Crystal & Symmetry & System & Method & Remark & Result \\
\hline
amorphous Ga2O3 & - & Ga atom (bonded to 5 O; to 4 O without the defect; 3.90 Å from the defect) at interstitial H (charge -1; as H on metal; nearest metals Ga at 1.6 Å, Ga at 1.8 Å, Ga at 3.3 Å, Ga at 3.3 Å and Ga at 3.4 Å) & r2SCAN meta-GGA & such values missed their lab check; a learned potential made the glass; usually not the lowest form at this charge & ⁷¹Ga quadrupolar coupling constant C_Q 22.6 MHz; electric field gradient asymmetry parameter 0.29 \\
cubic yttrium sesquioxide & Ia$\bar{3}$ & Al$_\text{Y}$–Si$_\text{Y}$ complex, charge 0, spin 1/2, on the Y site with 6 O at a mean 2.28 Å and the Y site with 6 O at a mean 2.28 Å, about C1 symmetry, nucleus: Al with 5 O at 1.84 to 2.08 Å, part of the defect, 5.55 Å from the atom with the most spin & PBEsol on HSE06 geometries & this charge is never the stable one; the isotropic part lacks core polarization & a$_{iso}$(²⁷Al) 9.11 MHz; b(²⁷Al) = (A$_∥$ − A$_{iso}$)/2 0.06 MHz \\
bare RuAl(110) & - & ordered monolayer of the alkyne C6H10 (R-C≡CH → RCC* + ½ H2, R = butyl), 3.99 molecules per nm², 1 per cell & rev-vdW-DF2 & not checked against measurements; r2SCAN+rVV10's magnetism here may be an artefact & energy of reaction per attached molecule starting from the unfunctionalised substrate and the gas (negative if downhill) -2.54 eV; area-normalized reaction energy with respect to the uncoated substrate and the vapor (negative values favorable) -10.1 eV/nm²; bare-surface work function Φ$_0$ 4.95 eV \\
Ni atom inserted into amorphous As$_2$Se$_3$ & - & averaged over the lowest-energy site in each cell & r2SCAN meta-GGA & not checked against measurements; a learned potential made the glass; the guest binds to a flaw of the glass in some cells; charge or spin leaves the guest in some cells; inside a band & triple donor level (2+/3+) above E$_v$ -0.13 eV \\
bare Co(0001) & - & ordered monolayer of the amine C10H6F17N (R-NH2 → RNH2*, R = 1H,1H,2H,2H-perfluorodecyl), 2.72 molecules per nm², 1 per cell & rev-vdW-DF2 & this kind of calculation missed its lab check & adlayer thickness from the outermost atom of the uncoated surface to that of the adsorbates, disregarding hydrogen 11.7 Å \\
HfH(NH$_2$)(a) → Hf(NH$_2$)(a) + H(a) on HfN(100)-Hf/N & - & - & harmonic transition-state theory on RPBE//rev-vdW-DF2 & - & log10(k$_f$/s⁻¹) at 200 °C 0.1; log10(k$_f$/s⁻¹) at 300 °C 2.4; log10(k$_f$/s⁻¹) at 400 °C 4.0; log10 of the reverse reaction rate per site in s⁻¹ at unit coverages and 300 °C 9.5 \\
beta-Si3N4 & P63/m & B on Si's site next to Hf on Si's site, charge 0, spin 1/2, about Cs symmetry & HSE06 hybrid DFT & - & net unpaired spin on all boron atoms combined -0.01 electrons; net unpaired spin on all hafnium atoms combined -0.01 electrons; net unpaired spin on all nitrogen atoms combined 1.01 electrons; net unpaired spin on all silicon atoms combined 0.01 electrons \\
the reaction AlHF2* → AlHF* + F* on Ir(111) & - & - & optB88-vdW//rev-vdW-DF2 & the same calculation in rev-vdW-DF2 missed its lab check; no saddle was found on the path; the top lies below the separated reactants or products & barrier along the proposed path, relative to the gas-phase reactant -1.40 eV \\